Formula & System & Functional & Remark & Forward barrier [eV] & Reverse barrier [eV] & Reaction energy (final less initial state) [eV] \\
\hline
a regular O atom near the interface of SiO2 on Si(110) & 1.0 Å into the amorphous SiO2 from interface 2, total charge +1, reaction: H in a bond of the channel → H on the interface's O & HSE06 hybrid DFT & one path at one site in one model; may include a change elsewhere in the stack; not checked against measurements & 1.55 & 1.70 & -0.14 \\